MgBeO2 in Cm / MS0 / E_f: -2.74 eV atom⁻¹
Ca2PbWO6 in C2/m / DFT-LDA (remark: doubtful: it includes the strain energy of another functional's geometry) / E_f: -2.64 eV atom⁻¹
intermetallic V3Pd4 in P6/mmm, No. 191 / HSE / E_f: -0.23 eV atom⁻¹
copper mercury aluminum sulfide (CuHg2AlS4) in I-42m, No. 121 / HSE / E_f: -0.60 eV atom⁻¹
potassium palladium oxide (K2PdO3) in C2/m, No. 12 / SOGGA11 (remark: doubtful: it includes the strain energy of another functional's geometry) / E_f: -0.32 eV atom⁻¹
Zr2GeSiO8 in C2/m, No. 12 / r²SCAN / E_f: -2.86 eV atom⁻¹
tantalum silicide (TaSi) in I4_1md, No. 109 / RPA@r²SCAN / E_f: -0.11 eV atom⁻¹
intermetallic MgAgZn4Al6 in C2/m, No. 12 / vdW-DF2 / E_f: 0.03 eV atom⁻¹
yttrium scandium tungsten oxide (Y4Sc2WO12) in P1, No. 1 / HSE / E_f: -3.45 eV atom⁻¹
GaBAsSb in I2_12_12_1, No. 24 / HSE / E_f: 0.01 eV atom⁻¹
GaHf4C2Se in P-6m2, No. 187 / r²SCAN / E_f: -1.09 eV atom⁻¹
GaIn5As3P3 in P3m1, No. 156 / r²SCAN / E_f: -0.38 eV atom⁻¹
intermetallic ScRhNiLi in F-43m, No. 216 / HSE / E_f: -0.53 eV atom⁻¹
Mn3LiS4F2 in P-3m1, No. 164 / HSE (remark: doubtful: it includes the strain energy of another functional's geometry) / E_f: -1.36 eV atom⁻¹
tantalum dioxide fluoride in Imma, No. 74 / SevenNet-0 (machine-learned potential) / E_f: -3.02 eV atom⁻¹
V2W2C3 in Imm2 / MS1 (remark: doubtful: it includes the strain energy of another functional's geometry) / E_f: -0.13 eV atom⁻¹